r²SCAN predicts that a (001)-oriented low-temperature orthorhombic La2CuO4 surface (terminated by half a layer of O, with O beneath, from the bulk band edges) has an electron affinity of 3.68 eV.

HSE06 predicts that a (21-30)-oriented Mg2Sn3O8 surface (P6_3mc) (O-terminated, with half a layer of O and Sn2O2 beneath, from the bulk band edges) has an electron affinity of 3.74 eV.

HSE06 predicts that the (110) surface of C8H6Br2CdN4 (Cmcm) (ending in H over CN (out of CNBr2) and 2 N, from the bulk band edges) has an electron affinity of 4.23 eV.

r2SCAN+U predicts that a (011)-oriented Fe(TeO3)F surface (P2_1/c) (F-terminated, with F and TeO beneath, from the bulk band edges) has an electron affinity of 5.43 eV.

HSE06 gives a (110)-oriented TaSbO4 surface (Pnna) (O-terminated, with O, O, Ta and O beneath, from the bulk band edges) an electron affinity of 3.34 eV.

HSE06 predicts that the (20-1) surface of BaCF (C2/m) (ending in F over C, from the bulk band edges) has an electron affinity of 1.34 eV.

r2SCAN+rVV10 gives the (11-1) surface of Mg2Cd2Te3Se (C2) (ending in MgCdTeSe over CdTe, from the bulk band edges) an electron affinity of 3.97 eV.

r²SCAN predicts that the (001) surface of alpha-Hf2O(PO4)2 (C2/m) (ending in HfO3 over OP, from the bulk band edges) has an electron affinity of 1.13 eV.

HSE06 gives a (100)-oriented BaTi6O13 surface (P-1) (O-terminated, with O and TiO beneath, from the bulk band edges) an electron affinity of 3.88 eV.

r²SCAN predicts that the (100) surface of MgZn2S3 (Imm2) (ending in MgZn2S3 over MgZn2S3, from the bulk band edges) has an electron affinity of 3.34 eV.

HSE06 gives a (001)-oriented Ruddlesden-Popper SrLa2Al2O7 surface (O-terminated, with La beneath, from the bulk band edges) an electron affinity of 0.46 eV.

HSE06 gives the (001) surface of Sr2Fe2OSe2F2 (I4/mmm) (ending in half a plane of Se over Sr, from the bulk band edges) an electron affinity of 3.64 eV.

r2SCAN+rVV10 predicts that a (110)-oriented Ag2AlAsSe4 surface (I-4) (AgAlSe2-terminated, with Se beneath, from the bulk band edges) has an electron affinity of 4.25 eV.

r2SCAN+rVV10 predicts that a (010)-oriented SnGeS3 surface (P2_1/c) (S-terminated, with Sn beneath, from the bulk band edges) has an electron affinity of 4.03 eV.

HSE06 gives a (001)-oriented Al7BN8 surface (Cm) (N-terminated, with Al2N beneath, from the bulk band edges) an electron affinity of 1.22 eV.

r2SCAN+U gives a (110)-oriented MnGeO4 surface (Cmmm) (O-terminated, with Ge beneath, from the bulk band edges) an electron affinity of 7.24 eV.

r2SCAN+U predicts that the (001) surface of CaZnFe(AsO4)2(O2) (P-1) (terminated by half a layer of CaO2, with As beneath, from the bulk band edges) has an electron affinity of 5.65 eV.

HSE06 gives a (010)-oriented In2SiS3 surface (P-1) (In-terminated, with InS2 beneath, from the bulk band edges) an electron affinity of 3.03 eV.

HSE06 gives a (010)-oriented LiTaO3 surface (Pnma) (terminated by half a layer of Li, with O beneath, from the bulk band edges) an electron affinity of 2.11 eV.

r²SCAN predicts that the (010) surface of K2TeOF4 (Cmcm) (ending in K over TeF4, from the bulk band edges) has an electron affinity of 0.36 eV.

r²SCAN predicts that the (001) surface of BaCu2F8 (C2) (ending in F over F, from the bulk band edges) has an electron affinity of 7.98 eV.

r2SCAN+U gives a (001)-oriented Fe4O5 surface (Cmcm) (O-terminated, with Fe and O beneath, from the bulk band edges) an electron affinity of 4.59 eV.

HSE06 gives a (100)-oriented Cs3CoBr5 surface (I4/mcm) (Cs-terminated, with 2 Br beneath, from the bulk band edges) an electron affinity of 2.31 eV.

r²SCAN gives a (101)-oriented La2CrN4 surface (Pnma) (terminated by 2 N, with La beneath, from the bulk band edges) an electron affinity of 2.30 eV.